crystal  space group  system  functional  remark  result
GaAl3P2As2  Amm2  -  DFT (PBEsol)  -  V/N 21.6 Å^3/atom
rhombohedral titanium diselenide  No. 166  +2.4% (0001) biaxial strain, out-of-plane dimension fixed  DFT-LDA  doubtful: the average over energy may be far from the value at the Fermi level itself, and can even change the other way  DOS within ~0.2 eV of EF 0.308 states/eV per atom